DFT results

AgAuK2S2 [#187] / MACE-MPA-0 (machine-learned potential) / formation energy -0.65 eV/atom